Simulation summary

At the DFT-PBEsol level, CdPd5Se (space group No. 123) (r2SCAN-relaxed structure) shows a v_F (Fermi-surface average) of 4.79 ×10⁵ m/s.

At the r2SCAN+rVV10//rev-vdW-DF2 level, *CH2CHCH2O → *CH2CHCH2 + *O over Ru(0001) (remark: the same calculation in rev-vdW-DF2 missed its lab check) shows a transition-state energy relative to the adsorbed reactant of 0.69 eV.

At the r2SCAN+rVV10 level, a 5-layer stack of WSe2 in AbA BcB AbA BcB AbA stacking (sites lettered from the bottom, anions in capitals) (remark: not checked against measurements) shows a valence band edge E_v at the zone centre relative to the vacuum above the top surface of -5.038 eV, a VBM weight on layer 1 from the bottom of 6 %, a VBM weight on layer 2 from the bottom of 27 %, a VBM weight on layer 3 from the bottom of 35 %, a VBM weight on layer 4 from the bottom of 27 % and a VBM weight on layer 5 from the bottom of 6 %.

At the transition-state theory on rev-vdW-DF2//r2SCAN+rVV10 (no better than guessing on published processes) level, the initial uptake of tricarbonyl(cycloheptatriene)molybdenum after the inhibitor acetic acid (100 Pa; a layer with a one-molecule gap in each cell wherever it stays) on pristine TiN(100) against an amorphous SiO2 surface carrying 4.1 OH groups per nm² (10 Pa precursor partial pressure) (remark: this method missed its lab check on sticking probabilities; first steps on ideal surfaces, not a film's selectivity; one patch of a glass that a learned potential made; the limits are for a further step that takes 1 s or no time; the slab has a lower form; this approach missed its lab check on selectivity; uptake on SiO2 may be too high; uptake on TiN(100) is rough) shows a lower limit of lg(r_TiN(100)/r_SiO2) at 150 °C of -8.7 and a log10 of the TiN(100)/SiO2 uptake rate ratio, upper limit, at 150 °C of 6.7.